bare Ir(111) surface, ordered monolayer of the carboxylic acid C7H5F9O2 (R-COOH → RCOO* + ½ H2, R = 1H,1H,2H,2H-perfluorohexyl), coverage 3.14 molecules nm⁻², 2 per surface cell | rev-vdW-DF2 | number of gauche defects in the chains: 0 per cell | average number of bonds to the surface: 2 per molecule | average length of the bonds between the molecule's oxygen and surface iridium: 2.10 Å
gaseous NClBr, name: bromochloronitrogen | G0W0@ωB97X-D3(BJ)//ωB97X-D3(BJ) (remark: not checked against measurements) | binding energy of occupied level 7, counted from the highest, with levels of like energy grouped: 12.3 eV | binding energy of occupied level 8, counted from the highest, with levels of like energy grouped: 13.9 eV | binding energy of occupied level 9, counted from the highest, with levels of like energy grouped: 14.7 eV | binding energy of occupied level 10, counted from the highest, with levels of like energy grouped: 15.2 eV | binding energy of occupied level 11, counted from the highest, with levels of like energy grouped: 16.0 eV | binding energy of occupied level 12, counted from the highest, with levels of like energy grouped: 16.3 eV
interstitial Cu near the SiO2/Si0.75Ge0.25(001) interface, with the Si0.75Ge0.25 strained to Si, 2.3 Å into the Si0.75Ge0.25 from interface 2, bonded to 1 Ge + 5 Si at charge +1, Fermi level at the VBM of Si0.75Ge0.25, against fcc Cu | HISS (remark: one site in one model; a hybrid's energy for a metal is a doubtful reference; not checked against measurements) | formation energy (q = +1): 0.80 eV
an N dangling bond (backed by two Si) with S in place of the N near the interface of Si3N4 on the polar faces of GaN, 2.5 Å into the amorphous Si3N4 from interface 2, the N face, (000-1), of GaN against Si3N4 | HSE06 (remark: one site in one model) | net spin magnetic moment in charge state 0: 0.00 μB | S–Si bond length, the shortest bond of the S atom, in charge state 0: 2.031 Å | intrinsic atomic orbital charge, S atom, q = 0: -0.64 e
Cl on O's site in amorphous In-Ga-Zn oxide (In:Ga:Zn = 3:2:1), mean over sites | HISS (remark: a learned potential made the glass; not checked against measurements; a lower hop is often missed; one hop doesn't show how mobile it is; the sites that gave a value needn't be typical) | minimum hopping barrier Eb of Cl in charge state +1: 1.98 eV
polar orthorhombic (Pca21) ZrO2 with Al on 12.5% of the cation sites and compensating vacancies on 3.12% of the O sites, with the dopants filling adjacent cation planes in turn, normal to the polar phase's c axis, stress-free, Zr28Al4O62 cell, single domain, axis 1 the long one and 3 along the polarization as counted from fluorite | PBEsol (remark: not checked against measurements) | e33: -1.15 C m⁻² | e31: -1.48 C m⁻² | e32: -1.51 C m⁻² | e15: -0.20 C m⁻² | e24: 0.98 C m⁻²
Si3N4, N PKA, single run in a 182-atom β-Si3N4 supercell at 0 K, 46.9 eV primary knock-on atom on a threefold axis with 3 Si nearest neighbours, launched roughly 3° off [10-10], 6° from head-on with one of them, on a line missing the Si atom 1.7 Å ahead by 0.2 Å | PBEsol on r2SCAN geometries (remark: not checked against measurements) | total formation energy of the relaxed residual defects: 7.74 eV
amorphous SiO2 with a surface OH density of 4.1 nm⁻², band of the Si-O stretch of O bonded to Hf and Si (mixed with the symmetric Hf-O stretch of O bonded to Hf and Si; motion of the slab's own bonds; the higher in wavenumber of 2 such; one mode per cell) at the reacting site after the step (O)2HfCl2* + H2O → (O)2HfCl(OH)* + HCl (earlier: HfCl4 binds at O-H and loses Cl as HCl, then the grafted group loses Cl as HCl to another O-H), slab model with a cell area of 1.5 nm² | rev-vdW-DF2 (remark: one small patch, and a learned potential made the glass; the product may have lower forms) | average length of the bonds undergoing the stretching vibration: 1.605 Å
alpha-Al2O3 (R-3c), Hf on Al's site next to Zn on Al's site, in its lowest form at each charge | r²SCAN (remark: the supercell may bias an open shell's anisotropy; not checked against measurements) | lowest principal elastic dipole moment at charge -1 and EF = Ev (positive sign: defect expands the lattice): 18.8 eV | median eigenvalue of Pij for q = -1 and EF = Ev (positive = lattice expansion): 29.3 eV | maximum principal elastic dipole, charge -1, EF − E_VBM = 0 (positive for expansion): 34.9 eV
amorphous InZnO_x (In/Zn = 5/1), In atom (bonded to 6 O; 2.57 Å from the defect) at interstitial H (charge +1; as a hydroxyl; nearest metals Zn at 2.3 Å, Zn at 2.3 Å, In at 2.5 Å, In at 2.6 Å and In at 2.7 Å) | r²SCAN (remark: not checked against measurements; a learned potential made the glass; without the cell's charged background, about 0.2 eV higher per unit of positive charge; with the core hole its sign may differ) | ΔEB(In 1s, initial state) with respect to the pristine-film In average: -0.25 eV | initial-state indium 1s core-electron binding energy minus that of the same atom without the defect: 0.35 eV
Si(100)-(2×1), with one H on each dimer atom, reaction Si-H* + AlMe3 → Si-Me* + AlHMe2 (ligand's swap with surface hydrogen), 1.18 nm² cell | transition-state theory on r2SCAN+rVV10 (remark: not checked against measurements) | log10 reaction rate (s⁻¹ per free site, from the gas, 1 Torr, 100 °C): -7.0 | log10 reaction rate (s⁻¹ per free site, from the gas, 1 Torr, 200 °C): -5.6 | log10 reaction rate (s⁻¹ per free site, from the gas, 1 Torr, 300 °C): -4.6 | log10 reaction rate (s⁻¹ per free site, from the gas, 1 Torr, 400 °C): -4.0 | log10(kf/s⁻¹) at 100 °C starting from the adsorbed pre-reaction complex: -0.9 | log10(kf/s⁻¹) at 200 °C starting from the adsorbed pre-reaction complex: 1.8
amorphous InZnO_x (In/Zn = 1/1), O atom (bonded to 1 In and 3 Zn; 2.70 Å from the defect) at an O vacancy holding one H (charge +1; as H on metal; the missing O was bonded to 1 In and 3 Zn; nearest metals Zn at 2.0 Å, In at 2.2 Å, Zn at 2.3 Å, In at 3.0 Å and Zn at 3.1 Å) | r²SCAN (remark: not checked against measurements; a learned potential made the glass; includes a lasting rearrangement of the glass; without the cell's charged background, about 0.2 eV higher per unit of positive charge; with the core hole its sign may differ) | ΔEB(O 1s, initial state) with respect to the pristine-film O average: -0.08 eV | initial-state oxygen 1s core-electron binding energy minus that of the same atom without the defect: 0.25 eV
dissociation of adsorbed CN into C and N adatoms on the Al-terminated Ni2Al3(10-11) surface | RPBE//rev-vdW-DF2 | ETS − EIS, with the adsorbed reactant as initial state: 1.64 eV
Pt (No. 225), bound vacancy–helium pair | RPBE on rescaled r2SCAN geometries (remark: not checked against measurements; run without spin, though r2SCAN would give the crystal moments) | base-10 logarithm of the number of vacancies per host atom needed to bind half of the helium atoms at 100 °C: -48.5 | base-10 logarithm of the number of vacancies per host atom needed to bind half of the helium atoms at 400 °C: -26.6 | base-10 logarithm of the number of vacancies per host atom needed to bind half of the helium atoms at 800 °C: -16.4
the aqueous oxidation of the Ge-H bond of GeH(SiH3)2-H (a cluster model of SiGe) by H2O2 with NH3, 3 further explicit waters, etchant at 1 mol/L, its parts already together, one-step oxidation | r2SCAN-D4/SMD//B3LYP-D4 (remark: this method missed its lab check) | Gibbs free energy of the reactant complex relative to the separated reactants at 25 °C: 29.4 kJ mol⁻¹ | GTS − G_reactants (separated reactants) for forming Ge-O and H-O, breaking Ge-H and O-O and transferring H, at 25 °C: 99.0 kJ mol⁻¹ | relative Gibbs energy of the post-reaction complex (25 °C, separated reactants as zero): -324.3 kJ mol⁻¹
bare Al(100) following sulfur adsorption, 3.1 × 10¹⁴ cm⁻² S added, in-plane supercell area: 1.27 nm2 | r2SCAN+rVV10 (remark: a rebuilt layer, which a real surface needn't reach; from a provisional projection) | ICOHP(S-Al), mean for added S bonded to 3 Al: -4.66 eV | avg. S-Al bond order from ICOBI, added S on 3 Al: 0.66
ligand redistribution Hf(CH3O)(CH3)3(g) + Al(CH3)3(g) → Hf(CH3)4(g) + Al(CH3O)(CH3)2(g) | collision-limit rate theory on ωB97M-V//ωB97X-D3(BJ) (remark: not checked against measurements; no saddle was found, and the real rate may be far lower) | common logarithm of an upper bound on the high-pressure-limit reaction probability per collision at 100 °C: -7.9 | common logarithm of an upper bound on the high-pressure-limit reaction probability per collision at 200 °C: -6.2 | common logarithm of an upper bound on the high-pressure-limit reaction probability per collision at 300 °C: -5.1 | common logarithm of an upper bound on the high-pressure-limit reaction probability per collision at 400 °C: -4.3
amorphous In-Ga oxide (In:Ga = 1:1), In atom (bonded to 5 O at 2.08 to 2.18 Å), defect-free, quenched sample 5 | HSE06 on r2SCAN geometries (remark: such values missed their lab check, which had only other elements; a learned potential made the glass) | nuclear quadrupole interaction constant C_Q(¹¹⁵In): -196 MHz
amorphous InGaZnO4 of low density (5.53 g/cm³), O atom (neighbours Ga at 1.83 Å (which has 5 O), Zn at 1.96 Å (4 O), Zn at 2.03 Å (4 O), Zn at 2.23 Å (4 O)), defect-free, quenched sample 5, 1 eV broadening, energy scale calibrated to ZnO's measured peak | r2SCAN with half a core hole (remark: such values missed their lab check; a learned potential made the glass) | photon energy at which the O K-edge absorption cross section first reaches 0.25 Mb: 532.41 eV | O K-edge XAS centroid (528–548 eV): 539.02 eV | O K-edge XAS peak position (only peak): 538.3 eV
MoF5* → MoF4* + F* on Mo(110) already carrying 10.7 × 10¹⁴ CO/cm², periodic surface cell of 1.12 square nanometres | rev-vdW-DF2 (remark: this method missed its lab check on clean surfaces' barriers; any barrier to entering the layer is left out) | TS energy vs. gas-phase reactant: -1.09 eV
V2N (No. 162), silicon diffusion via vacancies, replacing vanadium, with a vanadium-site vacancy as its partner | optB86b-vdW on r2SCAN geometries (remark: the same calculation in r2SCAN missed its lab check) | Q at fixed vacancy concentration: 2.01 eV
a single Al adatom at a close-packed step of V(110) | transition-state theory on RPBE with PBEsol's prefactor (remark: the same calculation in r2SCAN+rVV10 missed its lab check on barriers; the program warned about an electronic state; only a scale, as the barrier is under 3 kT) | terrace diffusion hop rate per path at 250 °C: 1.9e+11 s⁻¹ | terrace diffusion hop rate per path at 400 °C: 3.3e+11 s⁻¹
In-Ga-Zn oxide (amorphous, 4:1:1 metal atomic ratio), In atom (bonded to 6 O; 3.81 Å from the defect) at two interstitial H from a split H2 (charge 0; as one H on metal and a hydroxyl; the metals nearest to either H are In at 1.8 Å, In at 2.6 Å, In at 2.6 Å, In at 2.6 Å and In at 2.7 Å) | r²SCAN (remark: such values missed their lab check, which had only other elements; a learned potential made the glass) | nuclear quadrupole interaction constant C_Q(¹¹⁵In): -114 MHz | ηQ: 0.43
H-terminated Ge(111) (one H per top Ge atom) with 4.8 HCl per nm² adsorbed, removal of one surface atom as GeCl4(g), in-plane supercell area: 1.25 nm2 | rev-vdW-DF2//r2SCAN+rVV10 (remark: not checked against measurements; a rebuilt layer, which a real surface needn't reach; an upper bound) | ΔE_removal at the most favorable site found, with any ligands drawn from the surface: 3.00 eV
amorphous GaZnO_x (Ga/Zn = 2/1), O atom (bonded to 3 Ga; 2.80 Å from the defect) at an O vacancy with one H 3.6 Å away (charge -1; as H on metal; the missing O was bonded to 2 Ga and 1 Zn; the metals nearest to the vacant site are Ga at 1.5 Å, Ga at 1.6 Å, Zn at 2.1 Å, Ga at 3.2 Å and Ga at 3.2 Å) | LAK on r2SCAN geometries (remark: such values missed their lab check; a learned potential made the glass; metals trap two of the electrons; includes a lasting rearrangement of the glass) | ¹⁷O quadrupole coupling constant (C_Q): 5.36 MHz
SiH2(SiH3)-H + H2O (aqueous Si–H cleavage, NH3-assisted, Si cluster model), microsolvated by 3 extra waters, 1 mol/L etchant, associative route | ωB97M-V/SMD//B3LYP-D4 (remark: this method missed its lab check) | gas-phase electronic energy term in the Gibbs free energy barrier ΔG‡ at 25 °C: 29.5 kJ mol⁻¹ | continuum solvation correction ΔΔG_solv to the free-energy barrier at 25 °C: 19.6 kJ mol⁻¹ | ΔZPE term of the free-energy barrier ΔG‡ at 25 °C: -3.8 kJ mol⁻¹ | thermal enthalpy component of the free energy barrier at 25 °C: -0.8 kJ mol⁻¹ | -TΔS term in the Gibbs free energy barrier at 25 °C: 47.8 kJ mol⁻¹
ligand redistribution MoOF4(g) + SiH2I2(g) → MoOF3I(g) + SiH2FI(g) | ωB97X-D3(BJ) | length of the reacting Mo–F bond in the first reactant: 1.84 Å | Mayer bond order (MBO) of the reactive Mo–F bond in the first reactant: 0.90 | q_Hirshfeld(Mo) in the first reactant: 1.13 e | bond distance d(Si–I) (reactant 2, reacting bond): 2.41 Å | Mayer bond order of the reacting Si-I bond in the second reactant: 1.18 | Hirshfeld charge on Si in the second reactant: 0.24 e
gas-phase oxidative addition of Si2H6 to IrH(CO)3 to form IrH(SiH3)2(CO)3 | ωB97X-D3(BJ) | ΔSr(T = 298 K, P = 1 bar): -168.4 J/(mol K) | ΣZPE(products) − ΣZPE(reactants): 11.8 kJ mol⁻¹
molybdenite (MoS2) (No. 194), point defect Au_{i} | HSE06 + a hydrogenic model with r2SCAN's band mass (remark: a lower state may be missing; spin-orbit coupling matters here, and is left out; less sure for a partly filled d or f shell; this method missed its lab check) | ε(1+/0) − Ev: 1.26 eV | Ec − ε(1+/0): 0.09 eV
In-Ga-Zn oxide (amorphous, 3:1:2 metal atomic ratio), O atom (of a hydroxyl; neighbours Zn at 2.07 Å (which has 4 O), Zn at 2.07 Å (4 O), In at 2.26 Å (6 O); H at 0.967 Å; 0.97 Å from the defect) at an O vacancy holding two H (charge +2; as one H on metal and a hydroxyl; the missing O was bonded to 4 In; nearest metals In at 2.1 Å, In at 2.3 Å, In at 2.3 Å, In at 2.6 Å and Ga at 3.5 Å) | r²SCAN (remark: not checked against measurements; a learned potential made the glass; without the cell's charged background, about 0.2 eV higher per unit of positive charge; with the core hole its sign may differ) | ΔEB(O 1s, initial state) with respect to the pristine-film O average: 1.09 eV | initial-state oxygen 1s core-electron binding energy minus that of the same atom without the defect: 1.18 eV
NiCp adsorbed on Si-terminated NiSi2(111) precovered with 15.6 Ni per nm², periodic surface cell of 1.15 square nanometres | optB88-vdW//rev-vdW-DF2 (remark: the same calculation in rev-vdW-DF2 missed its lab check on clean surfaces) | formation energy relative to Ni(s), CH4(g) and H2(g): 4.71 eV
a vacancy of Mo beside O on Se's site in free-standing monolayer 2H-MoSe2 | dielectric-dependent range-separated hybrid r2SCAN (remark: such values missed their lab check) | ε(1+/0) − Ev: 0.42 eV | Ec − ε(1+/0): 2.02 eV | charge-state transition energy E(+1/0) on the absolute vacuum scale: -5.57 eV | ε(0/1-) − Ev: 1.25 eV | Ec − ε(0/1-): 1.19 eV | charge-state transition energy E(0/-1) on the absolute vacuum scale: -4.74 eV